Simulation summary

formula; space group; theory; remark; energy difference ΔE with respect to the Cmmm ordered configuration [meV/atom]
Ga2SbAs; Ima2; LDA; doubtful: it includes the strain energy of another functional's geometry; 14.25